DFT results

Se-site-doped 2H-MoSe2 (P63/mmc) with an atomic ratio As/(Se + As) of 1% (3.2×10²⁰ cm⁻³), bulk layered crystal, periodic array of neutral dopants, at the undoped r2SCAN+rVV10 lattice, no spin-orbit coupling by LAK on r2SCAN+rVV10 geometries (remark: not checked against measurements) → EV(doped) − EV(undoped) with the host cores aligned 0.044 eV, spectral weight retained by the valence band edge 96 %, projection of the VBM state onto As 1.6 %, ΔE_CBM (doped minus undoped, host cores aligned) 0.015 eV, spectral weight retained by the conduction band edge 99 %, percentage contribution of arsenic to the conduction band minimum (CBM) 0.1 %
monoclinic β polymorph of Ga2O3 (C2/m) with Ga-site La doping (site fraction 8.33%, dopant density 3.2×10²¹/cm³), periodic array of neutral dopants, site beside 6 O, at the undoped r2SCAN lattice, no spin-orbit coupling by r²SCAN (remark: not checked against measurements) → EV(doped) − EV(undoped) with the host cores aligned -0.067 eV, spectral weight retained by the valence band edge 68 %, projection of the VBM state onto La 1.5 %, ΔE_CBM (doped minus undoped, host cores aligned) 0.318 eV, spectral weight retained by the conduction band edge 81 %, percentage contribution of lanthanum to the conduction band minimum (CBM) 1.1 %